Simulation summary

[r2SCAN with half a core hole] amorphous InGaZnO4 (a-InGaZnO4), O atom (neighbours Ga at 1.83 Å (which has 5 O), In at 2.08 Å (6 O), In at 2.25 Å (6 O)), pristine structure from quench run 3, 1 eV line broadening, absolute energy scale set by the measured peak of ZnO (remark: such values missed their lab check; a learned potential made the glass): onset of the O K-edge absorption (where the cross-section reaches 0.25 Mb) = 531.24 eV, centroid of the O K-edge absorption (over 528 to 548 eV) = 538.79 eV, peak energy of the O K-edge absorption (1st of 3 peaks) = 534.1 eV, peak energy of the O K-edge absorption (2nd of 3 peaks) = 540.0 eV, peak energy of the O K-edge absorption (3rd of 3 peaks) = 542.4 eV